H2HgF4 in C2/m was studied in r2SCAN+D3(BJ), where its ΔEf equals -1.63 eV/atom.
Within DFT-PBEsol, In3Ga2P5 in I-4m2 is found to have an effective mass of electrons of 0.07 m_0.
Within WC, ordered Sr₀.₈Ca₀.₂S in I4/mmm (remark: doubtful) is found to have an effective mass of electrons of 0.39 m_0.
Within PET-MAD-S 1.6 (machine-learned potential), GaNbO₄ in P2/c is found to have a Voigt–Reuss–Hill shear modulus of 76.33 GPa, an aggregate Young's modulus Y (VRH) of 203.4 GPa, a ΔE (vs. C2/m phase) of -13.69 meV per atom, a Poisson's ratio (Hill) of 0.333, a vL (polycrystal) of 7.169 km s⁻¹ and a transverse wave speed cT in a polycrystalline solid of 3.590 km s⁻¹.
Within PET-OMat-S (machine-learned potential), Ta2WRu2 in I4mm (remark: doubtful: the cell is unstable against strain in DFT) is found to have a Voigt–Reuss–Hill shear modulus of 56.29 GPa, an aggregate Young's modulus Y (VRH) of 156.5 GPa, an elastic tensor component C11 of 280.6 GPa, an elastic tensor component C12 of 242.2 GPa, an elastic tensor component C13 of 186.2 GPa and an elastic tensor component C33 of 347.2 GPa.
Within hybrid DFT (HSE06), GaAl₃PBi₃ in Cm is found to have a calculated electronic band gap of 0.00 eV.
When SnS2 (CdI2 type (C6), P-3m1) is measured, the smallest direct gap is 2.88 eV (direct transition, optical absorption). 4H-SnS2 in P63mc was studied in HSEsol, where its calculated direct band gap equals 2.297 eV.
Ti₂RuSi₂ in Immm was studied in PET-OMat-S (machine-learned potential), where its ΔEf equals -0.72 eV/atom.
Bi2Se3 in P21/m (-1.5% biaxial strain in the (100) plane) was studied in r2SCAN+SOC, where its E_strain equals 2.673 meV per atom and its mean in-plane stress (negative in compression) equals -0.903 GPa.
In experiments on SrTiP2O8 (C2/c), the density is 3.492 g/cm³ (single crystal, 298 K, X-ray density, single-crystal X-ray diffraction). Within DFT (r2SCAN), SrTiP2O8 in C2/m is found to have a crystal density of 3.480 g/cm³, a ⟨dNN⟩ of 1.650 Å, an a of 8.115 Å, a cell length b of 5.209 Å, a cell length c of 7.361 Å and a β (conventional cell) of 93.50 deg.
Ba₅Sb₄O₁₅ in P-3m1 was studied in DFT (r2SCAN), where its ΔEf equals -2.28 eV/atom.
Within DFT (r2SCAN), ordered Cs₀.₅Rb₀.₅H₂P in Pm (remark: doubtful) is found to have a hole effective mass mh* harmonically averaged over directions of 0.819 m_0.
Within PET-OMAD-S (machine-learned potential), B₂NP in P-4m2 (at p = 2 GPa) is found to have an average volume per atom of 8.6 Å3/atom.
Within PET-OMat-S (machine-learned potential), MoV₂TaC₄ in R3m is found to have an average volume per atom of 10.0 Å3/atom.
NbCu₃ in P4/mmm was studied in DFT (r2SCAN), where its average volume per atom equals 13.1 Å3/atom.
Within vdW-DF-cx, Zr₆CuIn in Pm-3 is found to have a ΔEf of -0.13 eV/atom.